Simulation summary

- Li2Al2SiGe3O12 (P1), -1.6% uniaxial strain along [100]: rigid-ion Morse (force field) average volume per atom 11 Å^3/atom
- TlGeN2 (P6_3/mmc, hexagonal), under 6 GPa pressure: PBE electronic DOS in a window of about ±0.2 eV centered on the Fermi energy 0.339 states/eV per atom
- InNbC2 (P6_3mc, hexagonal), (11-20)-plane biaxial strain: -1.2%: PBEsol (remark: doubtful) harmonic mean of the directional hole effective masses 0.722 m0
- Zn3CSe (Pmmm, orthorhombic): MACE-MPA-0 (machine-learned potential) (remark: without LO-TO splitting) top zone-centre optical mode 589 1/cm